ordered ZnS0.5Se0.5 [#156], (0001) in-plane biaxial strain of +2%; DFT (LDA); strain energy: 7.512 meV/atom; average in-plane stress (σxx + σyy)/2 (tensile > 0): 2.901 GPa